- Pca2_1 HfO2 (101) slab in vacuum (4 cation layers), polarization along c, 1 F⁻ adsorbed on the positive surface and 1 O replaced by F on the negative surface per 36 Å² cell: r2SCAN+rVV10 (remark: not checked against measurements) effective coordination number in cation layer 1 (counted from the polarization's positive face) 5.1, effective coordination number in cation layer 2 (counted from the polarization's positive face) 6.6, effective coordination number in cation layer 3 (counted from the polarization's positive face) 6.8, effective coordination number in cation layer 4 (counted from the polarization's positive face) 5.1
- substrate-free Hf0.5Zr0.5O2 film 6 cation layers thick, cut parallel to the (001) plane of the antipolar Pbca crystal, indexed on a 10.0 × 5.2 × 5.1 Å cell, Hf and Zr in alternate planes, in-plane lattice relaxed, with areas as cut, bare: r2SCAN+rVV10 (remark: not checked against measurements) effective coordination number in cation layer 1 (counted from the surface, mean of both faces) 5.0, effective coordination number in cation layer 2 (counted from the surface, mean of both faces) 6.7, effective coordination number in cation layer 3 (counted from the surface, mean of both faces) 6.8